EuCuIn4 [Cmcm] was studied in r2SCAN, where its absorption of a small sphere in water (400 to 700 nm) equals 13 μm²/μm³ and its absorption of a small sphere in water (700 to 1350 nm) equals 3.2 μm²/μm³.